With GGA-PBEsol, we obtain for a cluster of 6 Mg atoms on the clean β-Mo$_{2}$N(001) surface (lowest-energy 2D structure, lying flat) a shortest Mg-Mg bond length in the cluster of 3.01 Å, a min. distance to a surface nitrogen atom of 2.11 Å, a total Bader charge of the cluster of 5.95 e, a net Hirshfeld spin moment of the cluster of 0.0 μ_B and an adhesion energy from a single-point free-cluster reference at the supported geometry (positive if bound) of 11.52 eV.